TiSSe [P63mc]
functional: LDA
DOS near EF (about ±0.2 eV): 0.283 states/eV per atom

MnFeNi2 [I-4m2, #119], (100) facet, 5.2 Å thick film
functional: PBEsol
remark: not the ground state; doubtful
DOS near EF (about ±0.2 eV): 1.034 states/eV per atom

Zr2N [P42/mnm, #136], (100) facet, 10.7 Å thick film
functional: r2SCAN
DOS near EF (about ±0.2 eV): 0.772 states/eV per atom

Ir, (001) facet, 13.4 Å thick film
functional: LDA
DOS near EF (about ±0.2 eV): 1.073 states/eV per atom